optB88-vdW//rev-vdW-DF2 predicts that Al(CH3)2 adsorbed on Ru(10-15) (remark: the same calculation in rev-vdW-DF2 missed its lab check; some starts fell apart, so it may be short-lived) has an E_form (ref. Al(s), CH4(g), H2(g)) of -1.41 eV. r2SCAN gives the Cu-Mg pair (Cu_i–Mg_Hf) in monoclinic HfO2 (ground-state structure at each charge state q) (remark: the supercell may bias an open shell's anisotropy; not checked against measurements) a dE_f/dε for biaxial strain in the (001) plane, tension positive, q = 0 of -70 meV/% and a dE_f/dε (uniaxial stress ∥ [100], tensile ε > 0, q = 0) of -69 meV/%. LAK on r2SCAN geometries gives an O atom (bonded to 3 In; 3.47 Å from the defect) at interstitial H (charge -1; as a hydroxyl; nearest metals In at 2.6 Å, In at 2.7 Å, In at 2.8 Å, In at 2.9 Å and In at 2.9 Å) in In2O3 (amorphous) (remark: such values missed their lab check; a learned potential made the glass; it may ionize in a larger cell; metals trap two of the electrons, and in HSE06 such forms are almost never as stable as charge +1; includes a lasting rearrangement of the glass) a ¹⁷O quadrupole coupling C_Q (eQV_zz/h) of 3.75 MHz. rev-vdW-DF2//r2SCAN+rVV10 gives the reaction H(g) + H* → H2(g) (abstraction by a radical) at a surface Si atom on Si(001)-(2×1):H with a single C atom directly beneath the reaction site (surface supercell of 2.36 nm²) (remark: not checked against measurements) an E_ads of the unreacted molecule (negative = bound) of -0.07 eV, a reaction energy from separated reactants to separated products of -1.20 eV, an energy change from separated reactants to products still adsorbed on the surface of -1.25 eV and a desorption energy of the gas-phase product of 0.05 eV. scalar-relativistic r2SCAN predicts that an isolated pair of neutral V and Se atoms (lowest electronic state found, spin-unrestricted) has a total spin squared ⟨S²⟩ at an interatomic distance of 0.25 Å of 0.75, a total spin squared ⟨S²⟩ at an interatomic distance of 0.3 Å of 0.76, a total spin squared ⟨S²⟩ at an interatomic distance of 0.35 Å of 0.76, a total spin squared ⟨S²⟩ at an interatomic distance of 0.4 Å of 0.76, a total spin squared ⟨S²⟩ at an interatomic distance of 0.45 Å of 0.75 and a total spin squared ⟨S²⟩ at an interatomic distance of 0.5 Å of 0.75. r2SCAN predicts that an O atom (bonded to 1 In and 4 Zn; 3.02 Å from the defect) at an O vacancy (charge 0; the missing O was bonded to 2 In and 2 Zn; nearest metals Zn at 1.5 Å, In at 1.9 Å, In at 2.4 Å, Zn at 2.6 Å and Zn at 3.0 Å) in amorphous In-Zn oxide (In:Zn = 1:3) (remark: such values missed their lab check; a learned potential made the glass; it may ionize in a larger cell; includes a lasting rearrangement of the glass; the sign means little, as η is near 1) has a ¹⁷O quadrupole coupling C_Q (eQV_zz/h) of -3.44 MHz and an asymmetry parameter η of the electric field gradient tensor of 0.96. B2GP-PLYP-D3(BJ)//ωB97X-D3(BJ) gives the gas-phase dissociative electron attachment e⁻ + GaMe(SiMe3) → Ga(SiMe3) + CH3⁻ (remark: not checked against measurements) an E_th (thermochemical, 0 K) of 1.83 eV. scalar-relativistic r2SCAN gives a single gas-phase pair of neutral Ni and Se atoms (lowest of the calculated electronic states) an energy of the HOMO with the atoms 2 Å apart of -5.47 eV. ωB97X-D3(BJ) predicts that gaseous GeF3⁻ (singlet, anion of: trifluorogermyl radical) has a zero-point energy correction of 0.147 eV. HSE06 on r2SCAN geometries predicts that an O atom (bonded to 2 In, 1 Ga and 1 Zn; 2.74 Å from the defect) at an O vacancy (charge 0; the missing O was bonded to 2 In and 2 Zn; nearest metals In at 1.8 Å, In at 2.2 Å, Zn at 2.5 Å and Zn at 2.6 Å) in low-density amorphous InGaZnO4 (5.24 g/cm³) (remark: such values missed their lab check; a learned potential made the glass) has a ¹⁷O quadrupole coupling C_Q (eQV_zz/h) of 3.45 MHz. r2SCAN predicts that interstitial H in amorphous In-Ga-Zn oxide (In:Ga:Zn = 2:1:1) (charge +1, as a hydroxyl whose O is bonded to Ga at 1.87 Å, In at 2.17 Å, with the next O 1.87 Å from H) (remark: a learned potential made the glass; this method's wavenumbers just missed their lab check) has a harmonic O-H stretching frequency of 3404 cm^-1, an oxygen–hydrogen bond length of 0.983 Å and a q_Bader(H) of 0.61 e. PBE0-D3(BJ) predicts that gaseous [ZnMeBr]2 has a μ of 0.00 D, an energy of the highest-lying occupied molecular orbital of -7.55 eV, a calculated frontier orbital energy gap of 6.65 eV, a ZPVE of 191.7 kJ mol⁻¹, a standard entropy S° at 298 K of 488 J/(mol K) and a harmonic wavenumber of the most intense infrared absorption of 194 cm^-1. binary-encounter-Bethe (BEB) theory on Hartree-Fock orbitals with an ωB97M-V threshold gives gaseous CoClBr (name: bromochlorocobalt) (remark: not checked against measurements; Hartree-Fock's electronic state may differ from DFT's) a total electron-impact ionization cross section at 12 eV of 0.229 Å², a total electron-impact ionization cross section at 15 eV of 1.68 Å², a total electron-impact ionization cross section at 20 eV of 4.11 Å², a total electron-impact ionization cross section at 30 eV of 7.07 Å², a total electron-impact ionization cross section at 50 eV of 9.37 Å² and a total electron-impact ionization cross section at 70 eV of 9.75 Å². ωB97M-V without VV10//ωB97X-D3(BJ) gives gaseous SiFClI2 (name: chlorofluorodiiodosilane) (remark: not checked against measurements) an isotropic static electronic polarizability of 15.7 Å3. r2SCAN + a Boltzmann size-effect model gives AlB2-type NbB2 (P6/mmm, #191) (J ∥ [0001] on (11-20), single crystal, Fuchs-Sondheimer-type diffuse surfaces with p = 0) (remark: not checked against measurements; its bulk resistivity comes from a calculation that missed its lab check) a thin-film resistivity at 295 K and 5 nm thickness of 15.6 μΩ cm, a thin-film resistivity at 295 K and 10 nm thickness of 12.5 μΩ cm and a thin-film resistivity at 295 K and 20 nm thickness of 10.9 μΩ cm. r2SCAN predicts that O vacancy (V_O) in an MIM stack of amorphous ZrO2 with Pt(111) electrodes (2.1 Å from the outermost atomic plane of the electrode at interface 1, coordinated by 1 Pt and 3 Zr, 9.9×10¹³ cm⁻²) (remark: one site in one model; includes a wider rearrangement of the stack; only its sign was checked against measurements) has a shift in electron barrier height (positive if the EWF increases) of -0.28 eV. r2SCAN+rVV10//rev-vdW-DF2 predicts that the elementary step *SiCl2N(C(CH3)(NCH3))(CH3) → *SiClN(C(CH3)(NCH3))(CH3) + *Cl over CoSi2(111) (Si-terminated) (remark: the same calculation in rev-vdW-DF2 missed its lab check) has an E_a from the adsorbed reactant of 0.65 eV. r2SCAN+rVV10 gives a vacuum-separated ZrO2 (100) slab containing 6 cation planes and constructed from the antipolar orthorhombic structure (space group Pbca) (hkl for a 10.1 × 5.3 × 5.1 Å cell, ε_biax = +1.5%, bare) (remark: not checked against measurements) a d_1,2 (cation layers numbered from the surface, mean of both surfaces) of 2.229 Å, a d_2,3 (cation layers numbered from the surface, mean of both surfaces) of 2.692 Å and a d_3,4 (cation layers numbered from the surface, mean of both surfaces) of 2.278 Å. LAK on r2SCAN geometries predicts that an In atom (bonded to 6 O; 2.58 Å from the defect) at interstitial H (charge -1; as a hydroxyl; nearest metals In at 2.6 Å, In at 2.7 Å, In at 2.8 Å, In at 2.9 Å and In at 2.9 Å) in amorphous ternary oxide containing indium and zinc in a mole ratio of 5 to 1 (remark: such values missed their lab check, which had only other elements; a learned potential made the glass; it may ionize in a larger cell; metals trap two of the electrons, and in HSE06 such forms are almost never as stable as charge +1; includes a lasting rearrangement of the glass) has a C_Q(¹¹⁵In) of -158 MHz. optB86b-vdW on r2SCAN geometries gives vacancy-mediated migration of Sn in NiSi (Pnma, #62) (replacing silicon, paired with a vacancy on the Si sublattice, b shortest and c longest axis, rich limits from elemental solids or vacancy formation energy falling to zero, secondary compounds ignored) (remark: the same calculation in r2SCAN missed its lab check; an upper bound; diffusion in real samples may be far faster) an E_a for diffusion, equilibrium c_v, Ni-rich of 1.93 eV and an E_a for diffusion, equilibrium c_v, Si-rich of 2.91 eV. scalar-relativistic MP2 predicts that a single gas-phase pair of neutral Mo and Sb atoms (pair energy minus the sum of the isolated-atom energies, lowest state found) (remark: not checked against measurements; less sure, as one determinant describes the pair poorly) has an interatomic potential energy U(r) at r = 1.6 Å of 21.19 eV. r2SCAN predicts that Ge on Ta's site in amorphous Ta4N5 (mean over sites) (remark: not checked against measurements; a learned potential made the glass; sites were chosen for an easy hop of the host's atom) has an impurity–vacancy binding energy with a neighboring V_Ta (positive values mean attraction) of 0.00 eV, a vacancy exchange barrier with a neighboring Ta vacancy of 0.88 eV and an activation energy of the vacancy hop relative to that of Ta itself (difference in barriers minus vacancy binding) of -0.27 eV. rev-vdW-DF2 gives an adlayer of CH3C on Si-terminated hexagonal MoSi2(10-11) (1.07 nm² cell) (remark: the surface itself rearranges) a work function at an adsorbate density of 10.3 nm⁻² of 3.60 eV and an average Bader charge per adsorbate at a coverage of 10.3 nm⁻² of -1.63 e. RPBE//rev-vdW-DF2 predicts that the reaction Cu(cod)* → Cu(cyclo[CH2CH2CHCHCH2CHCHCH])* + H* on Cu(111) (cod: 1,5-cyclooctadiene) (remark: the barrier may be too low, as DFT didn't follow the whole path) has an E_a from the adsorbed reactant of 1.51 eV. scalar-relativistic r2SCAN gives a single gas-phase pair of neutral Ar and Cr atoms (lowest of the calculated electronic states) an energy of the HOMO with the atoms 1.8 Å apart of -2.89 eV, an energy of the HOMO with the atoms 2 Å apart of -3.04 eV, an energy of the HOMO with the atoms 2.2 Å apart of -3.22 eV, an energy of the HOMO with the atoms 2.4 Å apart of -3.39 eV, an energy of the HOMO with the atoms 2.6 Å apart of -3.53 eV and an energy of the HOMO with the atoms 2.8 Å apart of -3.63 eV. LAK on r2SCAN geometries predicts that an O atom (bonded to 1 Ga and 3 Zn; 3.57 Å from the defect) at interstitial H (charge -1; as a hydroxyl; nearest metals In at 2.7 Å, In at 2.8 Å, In at 2.8 Å, Ga at 2.9 Å and Zn at 3.3 Å) in amorphous oxide with a metal composition of In:Ga:Zn = 3:1:2 (remark: such values missed their lab check; a learned potential made the glass; it may ionize in a larger cell; metals trap two of the electrons, and in HSE06 such forms are almost never as stable as charge +1) has a ¹⁷O quadrupole coupling C_Q (eQV_zz/h) of -2.33 MHz. r2SCAN+rVV10 predicts that the reaction O-Zr(NMe2)3* + H → O-Zr(NMe2)2* + HNMe2 (ligand's removal by a hydrogen atom; following O-H* + Zr(NMe2)4 → O-Zr(NMe2)3* + HNMe2; the grafted Zr is bonded to one O and one OH of the surface) on silanol-terminated SiO2(101) in the α-cristobalite structure, α_OH = 4.9 OH/nm² (single silanols only) (surface supercell of 1.63 nm²) has a transition-state Bader charge of the reacting Zr atom of 2.38 e, a transition-state Bader charge of the reacting N atom of -1.04 e and a transition-state Bader charge of the reacting H atom of -0.18 e. RPBE on r2SCAN+rVV10 geometries predicts that isolated Cu atom on substrate-free 1T-PtSe2 single layer with a cross-layer Se vacancy pair on nearest-neighbour top and bottom sites (remark: not checked against measurements; may not be converged; leaving the opening costs more) has a permeation barrier across the sheet, referenced to the landing site of 1.03 eV. HSE06 gives polar orthorhombic (Pca21) ZrO2 with Ca on 6.25% of the cation sites and W on 6.25% of the cation sites (cell and ions relaxed to zero stress, single Zr28Ca2W2O64 SQS cell) (remark: not checked against measurements) an a-axis lattice parameter of 5.276 Å, a b-axis lattice constant of 5.065 Å and a unit-cell edge c of 5.094 Å. HSE06 on r2SCAN geometries predicts that an O atom (neighbours Ga at 1.82 Å (which has 3 O), In at 2.15 Å (5 O), In at 2.24 Å (6 O), In at 2.37 Å (6 O); 4.18 Å from the defect) at an O vacancy holding one H (charge 0; as H on metal; the missing O was bonded to 3 In and 1 Ga; nearest metals In at 2.1 Å, In at 2.4 Å, Ga at 2.6 Å, In at 3.0 Å and In at 3.0 Å) in amorphous In-Ga-Zn oxide (In:Ga:Zn = 4:1:1) (remark: not checked against measurements; a learned potential made the glass; this form is never the stable one in HSE06) has a ¹⁷O isotropic hyperfine coupling constant of -27.9 MHz, a smallest-magnitude principal component of the oxygen-17 hyperfine interaction of -17.5 MHz, an intermediate-magnitude ¹⁷O A-tensor principal component of -17.9 MHz and a largest-magnitude principal component of the oxygen-17 hyperfine interaction of -48.5 MHz. RPBE//r2SCAN+rVV10 predicts that HBr/Ge(100) at a coverage of 3.1 HBr per nm², starting from the clean p(2×2) buckled-dimer surface (cell area 1.28 nm²) (remark: r2SCAN+rVV10 missed its lab check on level shifts) has a vacuum potential energy step change from the unmodified surface, relative to the deep-slab potential of 0.80 eV. PBE0-D3(BJ) predicts that the gas-phase reaction SiMe3Br → SiMe2Br + Me has a DH_298 (bond dissociation enthalpy) of 371.6 kJ mol⁻¹ and a reaction entropy ΔS_r (298 K, 1 bar) of 173 J/(mol K).